formula & system & method & remark & internuclear separation at closest approach for E = 1000 eV [Å] & internuclear separation at closest approach for E = 3000 eV [Å] \\
\hline
free pair of neutral sulfur and rhodium atoms & lowest electronic state found, head-on collision, by centre-of-mass energy & scalar-relativistic Hartree-Fock & not checked against measurements & 0.548 & 0.3749 \\